First-principles data

DFT-PBEsol gives tetragonal CdBe2HgTe4 [I-4] a crystal density of 6.370 g/cm^3, a mean nearest-neighbour (NN) spacing of 2.533 angstrom, an a of 6.101 angstrom, a cell parameter along the c axis of 11.79 angstrom and a mean nearest-neighbour (NN) distance of beryllium for a coordination number of 4 of 2.442 angstrom.
r2SCAN+rVV10 gives the (001) surface plane of monoclinic Sc5Co2 [C2/c] (film thickness 12.6 Å) a work function of 3.44 eV.
DFT-PBEsol gives orthorhombic In3GaAs4 [Amm2] a cell volume per atom of 28.3 Å3/atom.
DFT-HSE06 predicts that the (101) surface plane of tetragonal PdAg4Zn5 [P4/mmm] (film thickness 12.1 Å) has a calculated band gap of 0.00 eV.
r2SCAN+rVV10 predicts that the (100) surface plane of tetragonal LaCoNiP2 [I-4m2] (film thickness 5.7 Å) (remark: doubtful) has a net magnetic moment μ of 0.03 μ_B/atom.
DFT-HSE06 predicts that a neutral C vacancy (site 5 of 5) in Ti2Zr2MoC5 [R3m] (40-atom cell) (remark: doubtful: the average over energy may be far from the value at the Fermi level itself, and can even change the other way) has an electronic density of states near the Fermi level (within about 0.4 eV) of 0.191 states/eV per atom.
DFT-r2SCAN predicts that the (11-20) surface plane of rhombohedral BeCd2ZnS4 [R3m] (film thickness 7.7 Å) has an electron affinity of 3.79 eV.
rVV10 predicts that monoclinic ScBi2SbTe6 [Pm] has an E_form of -0.43 eV/atom.
DFT-r2SCAN gives a cadmium-on-silver substitution (next to 8 Ag and 4 Ga) in tetragonal Ag6GaSn [P4/mmm] (substituted fraction x = 1/24) (remark: doubtful) an electronic density of states near the Fermi level (within about 0.4 eV) of 0.263 states/eV per atom.
rev-vdW-DF2 gives an antimony-on-tantalum substitution (4-fold site) in orthorhombic pentatantalum trisilicide (Ta5Si3) [Fmmm] (substituted fraction x = 1/20) an electronic density of states near the Fermi level (within about 0.4 eV) of 0.418 states/eV per atom.
DFT-r2SCAN predicts that a neutral silicon-on-scandium antisite defect in tetragonal Sc2Pt4AlSi3 [P-4m2] (relative to the pure elements, supercell of 40 atoms) has an E_form of 4.30 eV.
Experimentally, bulk BaTiO3 (P4mm) has a smallest direct gap of 3.05 eV (298 K, optical absorption). r2SCAN+D3(BJ)-ATM predicts that the (010) surface plane of monoclinic barium titanate (BaTiO3) [C2/c] (film thickness 10.8 Å) has a calculated direct band gap of 4.266 eV.
DFT-HSE06 gives Se substituting for Zn (site 1 of 8) in ZnS [P3m1] (1 in 24) (remark: doubtful: it includes the strain energy of another functional's geometry) a ΔE_sub of 4.12 eV.
DFT-r2SCAN gives a strontium-on-barium substitution in monoclinic BaCoSO [P2_1/m] (substituted fraction x = 1/8) a ΔE_sub of 0.15 eV.
EAM (force field) gives hexagonal MoNi2 [P6/mmm] a Hill shear modulus of 48.42 GPa, a Hill-averaged Young's modulus of 129.2 GPa, a stiffness matrix element C11 of 222.5 GPa, a stiffness matrix element C12 of 102.7 GPa, a stiffness matrix element C13 of 65.61 GPa and a stiffness matrix element C33 of 256.1 GPa.
HISS predicts that a (001)-cut slab of Au2Cu3Al2 (around 13 Å in thickness, indices relative to the ordered structure's axes, outermost Al exchanged for Ga) has an electronic density of states near the Fermi level (within about 0.2 eV) of 0.299 states/eV per atom.